Formula	Space group	System	Functional	Remark	Result
gas-phase reaction Zr(NHEt)(NMe2)3 → Zr(NH2)(NMe2)3 + C2H4	-	-	ωB97M(2)//PBE0-D3(BJ)	not checked against measurements	single-step enthalpy barrier at 298 K 272.2 kJ mol⁻¹
the aqueous half-reaction [Ce(OH)3(H2O)4]⁺ + e⁻ ⇌ [Ce(OH)3(H2O)3] + H2O	-	-	r²SCAN-D4/SMD//B3LYP-D4 with 12 explicit outer waters	the method's mean absolute error on like measurements is 0.30 V; Ce's f orbital was held fixed, which can move it by several kJ/mol	standard electrode potential vs SHE 0.05 V
dissociative electron capture by Fe(CO)(NO) in the gas phase giving Fe(CO) + NO⁻	-	-	B2GP-PLYP-D3(BJ)//ωB97X-D3(BJ)	not checked against measurements; the double hybrid and the other functionals disagree; a ground state's spin is unsure	thermodynamic energy threshold E_thr at 0 K 1.45 eV
SnS2 (top)/ZrS2 (bottom) bilayer with antiparallel alignment and AbC BaC stacking	-	registry given bottom first, anions in caps, strained to a shared lattice constant a	rev-vdW-DF2	not checked against measurements	valence band edge Ev relative to the vacuum above the top surface -6.660 eV; EC − E_vac,top -5.614 eV
gas-phase dissociative attachment (e + CF3CH=CHF → F + CHFCHCF2⁻)	-	parent molecule: (E)-1,3,3,3-tetrafluoropropene	B2GP-PLYP-D3(BJ)//ωB97X-D3(BJ)	not checked against measurements	thermodynamic energy threshold E_thr at 0 K 4.08 eV
amorphous oxide with a metal composition of In:Ga:Zn = 2:1:2	-	Ga atom (bonded to 4 O; 3.77 Å from the defect) at an O vacancy holding one H (charge -1; as H on metal; the missing O was bonded to 1 In, 1 Ga and 1 Zn; nearest metals Ga at 1.8 Å, Zn at 2.0 Å, In at 2.5 Å, Zn at 3.0 Å and Zn at 3.3 Å)	r2SCAN	such values missed their lab check; a learned potential made the glass; it may ionize in a larger cell; metals trap two of the electrons, and in HSE06 such forms are almost never as stable as charge +1; includes a lasting rearrangement of the glass	C_Q (e²qQ/h) of ⁷¹Ga -21.6 MHz; quadrupole asymmetry parameter η 0.10
antipolar Pbca-HfO2 with 3.12% of the host cations replaced by magnesium and 1.56% of the oxygen sites left vacant to compensate	-	lattice-matched to the polar phase's (111) plane under 0% biaxial strain, own minimum-energy orientation, cation disorder from a single Hf31MgO63 SQS	LDA	not checked against measurements	total energy difference with respect to the Pca2_1 ferroelectric film -14.2 meV per formula unit
the aqueous cleavage of the Ge-H bond of GeH(GeH3)2-H (a cluster model of germanium) by NH3	-	3 further explicit waters, etchant at 1 mol/L, direct path with no adduct	ωB97M-V/SMD//B3LYP-D4	this method missed its lab check	Eel(reactant complex) − Eel(separated reactants) -26.4 kJ mol⁻¹; Eel(INT, bond broken, new group on the center) − Eel(separated reactants) 111.5 kJ mol⁻¹; ΔE_elec of transition state TS2 (2-fold H transfer) vs. separated reactants 126.0 kJ mol⁻¹; electronic energy change from the isolated reactants to the product complex 16.0 kJ mol⁻¹
CaCu5-type LaCu5	P6/mmm, #191	-	r2SCAN	not checked against measurements	percentage Cu d character of the projected density of states at the Fermi level 25 %
amorphous oxide with a metal composition of In:Ga:Zn = 4:2:3	-	O atom (bonded to 1 In, 1 Ga and 2 Zn; 2.96 Å from the defect) at an O vacancy holding one H (charge +1; as H on metal; the missing O was bonded to 3 In; nearest metals In at 2.1 Å, In at 2.2 Å, In at 2.4 Å, In at 3.1 Å and In at 3.2 Å)	r2SCAN	such values missed their lab check; a learned potential made the glass	¹⁷O QCC (C_Q) -2.52 MHz; quadrupole asymmetry parameter η 0.78
bare cubic TaN(100), distorted	-	surface Ta atom (bonded to 5 N, and to O of the adsorbate; 0.6 Å below the adsorbate-free surface's top heavy atom; one of 2 alike) beside reacted EtCOOH (split into C3H5O2 (on Ta) and H (on Ta)), coverage 0.65 per nm²	r²SCAN+rVV10	the thin slab distorts; the surface is metastable, as it has a lower form; other products may be lower	shortest Ta-N bond distance 2.20 Å; maximum bond distance r_max(Ta–N) 2.35 Å; tantalum–oxygen bond distance to the adsorbate 2.11 Å
low-density amorphous InGaZnO4 (5.24 g/cm³)	-	Ga atom (bonded to 4 O at 1.84 to 1.89 Å), pristine, quenched model 1	r²SCAN with semicore states	such values missed their lab check; a learned potential made the glass	C_Q (e²qQ/h) of ⁷¹Ga 13.4 MHz
Al5Mo	R-3c	(10-10) top surface, current along [-12-10], single crystal with fully diffuse surfaces	r²SCAN + a Boltzmann size-effect model	not checked against measurements; its bulk resistivity comes from a calculation that missed its lab check	resistivity of a 5 nm wide square wire at 295 K 69.2 μΩ cm; resistivity of a 10 nm wide square wire at 295 K 44.8 μΩ cm; resistivity of a 20 nm wide square wire at 295 K 32.3 μΩ cm
θ-alumina	-	diffusion of interstitial Ga, path: the lowest for long-range travel along one line, charge +1	HSE06	a rival form or path lies close; not checked against measurements	ΔP_min, lowest principal value of the transition-state elastic dipole tensor less the orientational average of the ground-state one (P > 0 for expansion) -12.2 eV; intermediate principal component of the activation elastic dipole, saddle point minus orientation-averaged ground state (positive if it expands the crystal) 0.1 eV; ΔP_max, largest principal elastic dipole of the transition state after subtracting the orientation-averaged ground-state dipole (positive for dilatation of the crystal) 5.5 eV
one Ne atom on free-standing monolayer 1H-WSe2 with two Se vacancies, one in each face and as close as they can be	-	-	HSE06-D3(BJ) on r²SCAN+rVV10 geometries	r2SCAN+rVV10 missed its lab check on the few such cases measured; bonds of the sheet break open; new bonds form within the sheet; partly strain, at r2SCAN+rVV10's lattice constant	ΔE (free gas → permeation TS) 4.69 eV; permeation barrier from the physisorbed state 4.75 eV
wurtzite AlN with Cr on 8.33% of the cation sites	-	stress-free, one quasi-random Al44Cr4N48 cell, lowest unconstrained path found for polarization reversal in 48 formula units	HSE06 on r²SCAN+rVV10 geometries	-	calculated energy band gap (at the transition state) 1.97 eV
gaseous GeCl3(O2CH)⁺	-	doublet, cation of: trichloro(formato)germane	ωB97X-D3(BJ)	-	smallest Cl–Ge–O bond angle 50 °; ∠(Cl–Ge–O)_max 121 °; O–Ge–O angle 46 °
silicon-doped tetragonal Hf0.5Zr0.5O2 (P42/nmc) with 6.25% of cation sites taken by Si and 3.12% of O sites empty without charge compensation	-	relaxed lattice parameters and positions (zero stress), one Hf15Zr15Si2O62 SQS, no configurational averaging	r²SCAN+rVV10	the tetragonal cell is distorted, and is tetragonal only on average	mean BEC of Si 3.34 e; mean BEC of Hf 5.32 e; mean BEC of Zr 5.17 e; mean BEC of O -2.65 e
single B atom inserted into amorphous MoN	-	averaged over structural models, ZPE neglected	PBEsol on rescaled r²SCAN geometries	not checked against measurements; a learned potential made the glass	solution energy at the most stable site (per atom, from α-rhombohedral B) -0.81 eV
amorphous oxide with a metal composition of In:Ga:Zn = 5:1:3	-	O atom (bonded to 1 In and 2 Ga; 2.63 Å from the defect) at interstitial H (charge -1; as H on metal; nearest metals Zn at 1.7 Å, Ga at 1.7 Å, Zn at 2.8 Å, Zn at 2.9 Å and Ga at 3.1 Å)	r2SCAN	such values missed their lab check; a learned potential made the glass; usually not the lowest form at this charge; includes a lasting rearrangement of the glass	¹⁷O QCC (C_Q) 4.75 MHz; quadrupole asymmetry parameter η 0.24
bare TiN(100)	-	tetrakis(dimethylamido)hafnium adsorbed on a full inhibitor layer of butanal (bound by butanal → C4H7O* + ½ H2; 5.6 per nm²), less one molecule per cell,, 1.78 nm² cell	r²SCAN+rVV10	-	d(Hf_mol···H_inh), shortest 3.09 Å; Δz of the precursor's Hf from the undisturbed layer's top heavy atom, positive above it 1.8 Å; net Bader charge of the adsorbed molecule 0.02 e
gas-phase reaction RuCp2 + SiF(OSiH3)3 → RuCpF + Si(OSiH3)3(cyclo[CHCHCHCHCH])	-	second reactant: a molecular model of a fluoride; surface modeled: silica	ωB97M-V//ωB97X-D3(BJ)	-	Eckart tunneling coefficient of the highest-lying transition state at 100 °C 1; Eckart tunneling coefficient of the highest-lying transition state at 200 °C 1; Eckart tunneling coefficient of the highest-lying transition state at 300 °C 1; Eckart tunneling coefficient of the highest-lying transition state at 400 °C 1
hydroxylated (101) surface of α-cristobalite SiO2, 4.9 OH nm⁻², all single silanols	-	reaction O-SiMe2(NMe2)* + O3 → O-SiMe2(NMeCH2-OOOH)* (oxidant's insertion; following O-H* + SiMe2(NMe2)2 → O-SiMe2(NMe2)* + HNMe2; the grafted Si is bonded to one O of the surface), 1.63 nm² slab cell	HSE06-D3(BJ)//r²SCAN+rVV10	not checked against measurements; a lower path may exist; one determinant describes ozone poorly	transition-state energy relative to the separated reactants -0.01 eV; energy barrier of the reverse step 2.11 eV
m-zirconia	-	F_i, global-minimum configuration found for each charge state	HSE06	not checked against measurements	relaxation volume in charge state -1 with the Fermi level at the valence band maximum 2.0 Å^3; V_rel (q = -1, EF = CBM) 2.6 Å^3; gradient of formation energy against tensile biaxial strain, (001) plane, charge -1, p-type limit (EF at VBM) -28 meV/%; strain sensitivity of the charged-state formation energy at the VBM, q = -1, uniaxial tensile stress along [100], signed per unit tensile strain -5 meV/%